{"formula": "orthorhombic perovskite yttrium indium oxide", "case": "(001) slab, film thickness 5.5 Å", "xc": "MACE-MPA-0 (machine-learned potential)", "surface energy per unit area [J m⁻²]": 1.27}